Simulation summary

compound, symmetry, functional, bulk modulus [GPa]
Ti2VO5, C2/c, r2SCAN+U+rVV10, 194
Y3BiS6, P21/m, r2SCAN+rVV10, 75
K2Ag2GeS4, Fddd, r2SCAN+rVV10, 30
Pt3Si2, Cmcm, r²SCAN, 219
TaNi2Se2S, P21/m, r2SCAN+rVV10, 46
Ho2Tl3, P4/m, r²SCAN, 58
Al15RhTi8O40, Cm, r²SCAN, 199
Pt9Ag17Si, R3m, r²SCAN, 141
Hf6RuSb2, P-62m, r²SCAN, 133
La11ScAu12Bi16, P-4, GGA-PBEsol, 75
Ta11V4, P42/mnm, r²SCAN, 204
Th2Ir6B, Fm-3m, r²SCAN, 236
Sc4Co7Ge6, Im-3m, r²SCAN, 143
KNa2CrO4, I-42m, r2SCAN+U, 46
CeNi2Al5, Immm, r²SCAN, 100
Cs2ZnTe2, Ibam, r2SCAN+rVV10, 18